DFT results

compound, space group, method, distance to the next valence band [eV]
alpha-Na2UO4, -, r2SCAN, 0.13
Hg2P3Cl, C2/c, r2SCAN, 0.19
NaTl5I6, C2/m, r²SCAN+rVV10, 0.08
KTaSBr4, C2, r²SCAN+rVV10, 0.02
AgAlSnS4, Imma, r2SCAN, 0.00
Nowotny–Juza LiMgAs, -, r2SCAN, 0.00
YBiCu2O2Se2, P4mm, r2SCAN, 0.00
β-HgCrO4, -, r2SCAN, 0.04
Na2Ba6Si4O15, P21/c, r2SCAN, 0.00
Fr2PdAs2, Cmcm, r²SCAN+rVV10, 0.00
NaLiZn2F6, C2/c, r2SCAN, 0.00
Fr4HgBi2, R-3m, r²SCAN+rVV10, 0.34
Li3Pm2TbSe6, C2/m, r2SCAN, 0.12
Fr2KGaCl6, Fm-3m, r²SCAN+rVV10, 0.00
Cu2ZnSiSe2S2, C2, r2SCAN, 0.00
CsSn2Cl5, I4/mcm, r²SCAN+rVV10, 0.00
CsAcPtO3, C2/m, r2SCAN, 0.35
C6H5N3OS, P21, r²SCAN+rVV10, 0.00
MgV2O6, P21, r2SCAN, 0.17
Sr4NpN5, I4, r2SCAN, 0.18
Tl2ErInI6, R3, r²SCAN+rVV10, 0.71
C19H14N4OS, P-1, r²SCAN+rVV10, 0.01
MgTiIrGa, F-43m, r2SCAN, 0.00
Rb2YBiSe4, P2/m, r²SCAN+rVV10, 0.29
Fr2SnCl4, I4/mmm, r²SCAN+rVV10, 2.83
Cs2Li3GaSe4, Ibam, r²SCAN+rVV10, 0.01
RbMgInCl6, P312, r²SCAN+rVV10, 0.00
CdGa4P4S, R3m, r2SCAN, 0.00
Sb2O(SO4)2, P41212, r2SCAN, 0.00
RbTaCl6, R-3m, r²SCAN+rVV10, 0.44
MgCoBO4, Pnma, r²SCAN+U, 0.00
Cs2NaTiOF5, I4mm, r2SCAN, 0.00